Computed values

When the gas-phase reaction WH2Cp2 → WH2Cp + Cp is calculated with optB88-vdW//PBE0-D3(BJ) (remark: not checked against measurements; a ground state's spin is unsure), the ΔrH(298 K) is 523.6 kJ mol⁻¹.
We ran r²SCAN on a Zn atom (bonded to 3 O; to 4 O without the defect; 2.30 Å from the defect) at an O vacancy (charge 0; the missing O was bonded to 1 In, 1 Ga and 1 Zn; nearest metals Ga at 1.5 Å, In at 1.7 Å, Zn at 2.3 Å, In at 3.2 Å and Zn at 3.4 Å) in amorphous In-Ga-Zn-O (In:Ga:Zn = 4:2:3) (remark: not checked against measurements; a learned potential made the glass; with the core hole its sign may differ) and found that its initial-state Zn 1s core-level shift (CLS) from the mean Zn binding energy in the defect-free film is 0.59 eV and its initial-state Zn 1s core-level binding energy shift relative to the same atom in the defect-free structure is 0.98 eV.
When a Zn atom (bonded to 4 O at 1.89 to 2.06 Å) (the lower in coupling of 2 such) in amorphous InGaZnO4 (defect-free, quenched sample 4) is calculated with r²SCAN (remark: such values missed their lab check; a learned potential made the glass), the C_Q(⁶⁷Zn) is -25.4 MHz and the ηQ is 0.72.
We ran LAK on r²SCAN geometries on a Zn atom (bonded to 5 O; 2.99 Å from the defect) at interstitial H (charge -1; as a hydroxyl; nearest metals Zn at 2.5 Å, In at 2.5 Å, Zn at 2.6 Å, Zn at 2.6 Å and In at 2.7 Å) in amorphous In-Ga-Zn oxide (In:Ga:Zn = 1:1:4) (remark: such values missed their lab check; a learned potential made the glass; it may ionize in a larger cell; metals trap two of the electrons, and in HSE06 such forms are almost never as stable as charge +1; includes a lasting rearrangement of the glass; the sign means little, as η is near 1) and found that its C_Q(⁶⁷Zn) is 21.3 MHz.
When wurtzite-structure AlN containing 33.3 at.% magnesium and 16.7 at.% tantalum relative to total cations (zero pressure, one Al24Mg16Ta8N48 SQS) is calculated with PBEsol, the ε⊥(0) relative to c at fixed strain is 9.84 and the low-frequency dielectric constant for E ∥ c, clamped cell is 14.65.
When In2O3 (Ia-3) doped on In sites at an atomic ratio Ge/(Ge + In) = 6.25% (1.9×10²¹ cm⁻³) (neutral dopant in a periodic supercell, site coordinated by 6 O, undoped r2SCAN lattice parameters, site symmetry -3, without SOC) is calculated with HSE06 on r²SCAN geometries (remark: this method missed its lab check; another form is close in energy, and other methods may prefer it), the theoretical band gap change of the undoped host at the same electron concentration in a jellium background is -0.203 eV, the blue shift of the absorption edge of the undoped host at the same electron concentration in jellium is 1.597 eV, the optical effective mass for the same electron doping modelled by a uniform neutralising background instead of dopants is 0.428 mₑ and the unscreened plasma frequency of the undoped host with the same number of electrons in a jellium background is 2.48 eV.
We ran optB88-vdW//rev-vdW-DF2 on CH2NH2* dissociation into CHNH2* + H* on ScSi(010) (Sc/Si termination, c < a < b setting) (remark: the same calculation in rev-vdW-DF2 missed its lab check) and found that its reaction barrier measured from the adsorbed reactant is 1.63 eV.
When a Si atom (bonded to 4 O at 1.62 to 1.66 Å; 4.8 Å into the amorphous SiO2 from the interface) in a stack of nitrided SiO2 on Si0.75Ge0.25(110) strained to Si is calculated with HSE06 (remark: one small model of the interface), the ground-state IAO charge of Si is 1.84 e.
We ran TASK on an H interstitial near where pseudomorphic Al0.25Ga0.75N meets the (0001) face of GaN (N-face (000-1) GaN against Al0.25Ga0.75N, interface 2, 2.5 Å into the GaN, neighbours 1 N (charge +1) or 3 Ga (charge -1)) (remark: one site in one model; one charge is only metastable; the same calculation in HSE06 missed its lab check) and found that its +1/0 CTL relative to the GaN VBM is 3.38 eV.
When the reaction C5H14NSi* + H2O → SiMe3(NMe2) + OH* at a full inhibitor layer of (dimethylamino)trimethylsilane (bound by SiMe3(NMe2) → SiC5H14N* + ½ H2; 1.9 per nm²) on Ru (0001), bare (1.57 nm² supercell, gas pressure 10 Pa) is calculated with transition-state theory on r²SCAN+rVV10 (remark: this method missed its lab check on layers' densities and losses), the log10 of the rate coefficient for desorption of the gaseous product in s⁻¹ at 250 °C is 8.0 and the log10 of the reactive uptake coefficient at 250 °C is -6.5.
When Sb at the Hf position in HfO4Zr (Pc, #7) (polar orthorhombic phase, Hf and Zr in alternate (001) planes, charge -2, spin 1/2, about C1 symmetry, nucleus: Sb with 5 O at 2.04 to 2.45 Å, part of the defect, 3.32 Å from the atom with the most spin) is calculated with PBEsol on HSE06 geometries (remark: this charge is never the stable one; a lower, rearranged state exists; the isotropic part lacks core polarization; in a test radical the isotropic part was over 25% off the all-electron value), the isotropic part of the ¹²¹Sb hyperfine tensor is 256 MHz and the anisotropic ¹²¹Sb hyperfine constant b (A∥ = a + 2b) is 41.2 MHz.
When a Ga atom (bonded to 4 O; 3.39 Å from the defect) at an O vacancy holding one H (charge -1; as H on metal; the missing O was bonded to 3 Ga; nearest metals Ga at 1.4 Å, In at 2.1 Å, Zn at 2.4 Å, Ga at 3.3 Å and Ga at 3.4 Å) in amorphous In-Ga-Zn oxide (In:Ga:Zn = 1:3:2) is calculated with HSE06 on r²SCAN geometries (remark: such values missed their lab check; a learned potential made the glass; metals trap two of the electrons, and in HSE06 such forms are almost never as stable as charge +1), the gallium-71 quadrupolar coupling C_Q is 18.5 MHz.
We ran HSE06 on r²SCAN+rVV10 geometries on an antiparallel bilayer of WS2 in AbA CbC stacking (site letters run upward through the stack, cations lowercase and anions uppercase) (remark: not checked against measurements) and found that its theoretical band gap is 1.97 eV.
We ran harmonic transition-state theory on r²SCAN+rVV10//rev-vdW-DF2 on the reaction Mo(CO)6* → Mo(CO)5* + CO* on Si-terminated tetragonal MoSi2(112) precovered with 15.7 Si per nm² (in-plane cell area 1.65 nm²) (remark: the same calculation in rev-vdW-DF2 missed its lab check on clean surfaces' barriers; the surface itself rearranges; the layer rearranges into a lower form than its reference; the barrier may be far too high, as the path may not begin at the reactant's lowest pose; the search may have missed a lower arrangement of the layer; the layer is metastable; the barrier may be far too high, as the top wasn't joined to the reactant; no saddle, as the path falls straight to the products) and found that its log₁₀ of the forward rate constant kf (s⁻¹) at 200 °C is 7.8, its log₁₀ of the forward rate constant kf (s⁻¹) at 300 °C is 8.6, its log₁₀ of the forward rate constant kf (s⁻¹) at 400 °C is 9.1 and its log10 of the reverse rate constant in s⁻¹ at 300 °C, per site at unit coverages is 5.4.
When t-phase Hf0.5Zr0.5O2 (P42/nmc) with 6.25% Cr (cation-site basis) and 1.56% compensating O vacancies (O-site basis) (zero pressure, one Hf15Zr15Cr2O63 SQS) is calculated with r²SCAN+rVV10 (remark: the tetragonal cell is distorted, and is tetragonal only on average), the effective coordination number around Cr is 5.4, the average bond length of Cr is 1.982 Å, the effective coordination number around Hf is 6.5, the average bond length of Hf is 2.124 Å, the effective coordination number around Zr is 6.7 and the average bond length of Zr is 2.149 Å.
When the reaction AlBrCl2* → AlBrCl* + Cl* on Al-terminated Al3Ta(110) is calculated with harmonic transition-state theory on r²SCAN+rVV10//rev-vdW-DF2 (remark: the same calculation in rev-vdW-DF2 missed its lab check on barriers), the log₁₀ of the forward rate constant kf (s⁻¹) at 200 °C is 6.8, the log₁₀ of the forward rate constant kf (s⁻¹) at 300 °C is 7.9, the log₁₀ of the forward rate constant kf (s⁻¹) at 400 °C is 8.7, the log10 of the reverse rate constant in s⁻¹ at 300 °C, per site at unit coverages is 11.9 and the log10 of the reactive sticking coefficient at 300 °C is 0.0.